First-principles data

monoclinic P1 Sc4 Te4 (C2/m) | r2SCAN | density ρ: 5.113 g/cm3 | mean nearest-neighbour distance: 2.781 angstrom | unit-cell edge length a: 13.53 angstrom | b-axis lattice constant: 4.017 angstrom | length of lattice vector c: 9.988 angstrom | β angle of the conventional unit cell: 120.4 degrees
rhombohedral As1 Bi4 Ga3 In2 (R3m) | r2SCAN | density ρ: 6.848 g/cm3 | mean nearest-neighbour distance: 2.730 angstrom | unit-cell edge length a: 4.516 angstrom | length of lattice vector c: 55.60 angstrom | average distance from the Ga site to its 4 nearest neighbors: 2.735 angstrom
tetragonal Cu4 La1 (I4/mmm) | r2SCAN | density ρ: 7.803 g/cm3 | mean nearest-neighbour distance: 2.456 angstrom | unit-cell edge length a: 5.984 angstrom | length of lattice vector c: 4.673 angstrom | average distance from the Cu site to its 9 nearest neighbors: 2.763 angstrom
orthorhombic Ge1 Ti1 V1 (Pmmn) | PBEsol | density ρ: 6.489 g/cm3 | mean nearest-neighbour distance: 2.551 angstrom | unit-cell edge length a: 3.444 angstrom | b-axis lattice constant: 3.641 angstrom | length of lattice vector c: 6.999 angstrom | average distance from the V site to its 10 nearest neighbors: 2.636 angstrom
LiCa4P3N6 (Im-3m) | r2SCAN | density ρ: 2.780 g/cm3 | mean nearest-neighbour distance: 1.916 angstrom | unit-cell edge length a: 7.436 angstrom | average distance from the P site to its 2 nearest neighbors: 1.566 angstrom
monoclinic Br4 K2 Pb1 (C2/m) | HSE06 | density ρ: 3.850 g/cm3 | mean nearest-neighbour distance: 3.129 angstrom | unit-cell edge length a: 15.07 angstrom | b-axis lattice constant: 4.384 angstrom | length of lattice vector c: 9.287 angstrom | β angle of the conventional unit cell: 121.8 degrees
GaOCl (P21/m) | r2SCAN+D3(BJ) | density ρ: 3.689 g/cm3 | mean nearest-neighbour distance: 1.957 angstrom | unit-cell edge length a: 5.583 angstrom | b-axis lattice constant: 3.339 angstrom | length of lattice vector c: 6.367 angstrom | β angle of the conventional unit cell: 113.2 degrees
Ga2Al3PBi4 (R3m) | r2SCAN | density ρ: 6.108 g/cm3 | mean nearest-neighbour distance: 2.630 angstrom | unit-cell edge length a: 4.369 angstrom | length of lattice vector c: 53.65 angstrom | average distance from the Bi site to its 4 nearest neighbors: 2.715 angstrom
TaTi3Ge2 (I4mm) | r2SCAN | density ρ: 8.057 g/cm3 | mean nearest-neighbour distance: 2.629 angstrom | unit-cell edge length a: 3.662 angstrom | length of lattice vector c: 14.44 angstrom | average distance from the Ta site to its 5 nearest neighbors: 2.665 angstrom
tetragonal Mg1 Sn8 (I4/mmm) | PBEsol | density ρ: 6.976 g/cm3 | mean nearest-neighbour distance: 3.224 angstrom | unit-cell edge length a: 10.41 angstrom | length of lattice vector c: 4.278 angstrom | average distance from the Sn site to its 12 nearest neighbors: 3.332 angstrom
orthorhombic Ba3 Ge1 O2 S3 (Cmm2) | r2SCAN | density ρ: 4.284 g/cm3 | mean nearest-neighbour distance: 2.369 angstrom | unit-cell edge length a: 8.362 angstrom | b-axis lattice constant: 9.332 angstrom | length of lattice vector c: 6.088 angstrom | mean nearest-neighbour (NN) separation for oxygen: 1.766 angstrom
tetragonal Al4 Ga1 P5 (I$\bar{4}$) | r2SCAN | density ρ: 2.693 g/cm3 | mean nearest-neighbour distance: 2.370 angstrom | unit-cell edge length a: 8.655 angstrom | length of lattice vector c: 5.474 angstrom | average distance from the P site to its 4 nearest neighbors: 2.370 angstrom
chalcopyrite MgGeSb$_{2}$ | r2SCAN | density ρ: 4.495 g/cm3 | mean nearest-neighbour distance: 2.697 angstrom | unit-cell edge length a: 6.428 angstrom | length of lattice vector c: 12.18 angstrom | average distance from the Sb site to its 4 nearest neighbors: 2.737 angstrom
orthorhombic indium antimonate (InSbO$_{4}$) (Cmcm) | HSE06 | density ρ: 5.658 g/cm3 | mean nearest-neighbour distance: 1.902 angstrom | unit-cell edge length a: 5.845 angstrom | b-axis lattice constant: 8.819 angstrom | length of lattice vector c: 6.845 angstrom | average distance from the Sb site to its 4 nearest neighbors: 1.873 angstrom [experimental value: InSbO4 (monoclinic): density 6.89 g/cm³]
trigonal Al1 Fe3 Ni2 (P3m1) | r2SCAN | density ρ: 7.262 g/cm3 | mean nearest-neighbour distance: 2.501 angstrom | unit-cell edge length a: 2.578 angstrom | length of lattice vector c: 12.39 angstrom | average distance from the Fe site to its 12 nearest neighbors: 2.590 angstrom
tetragonal Ag2 Hf1 Pt1 (I4/mmm) | r2SCAN | density ρ: 14.14 g/cm3 | mean nearest-neighbour distance: 2.799 angstrom | unit-cell edge length a: 3.959 angstrom | length of lattice vector c: 8.828 angstrom | average distance from the Ag site to its 12 nearest neighbors: 2.910 angstrom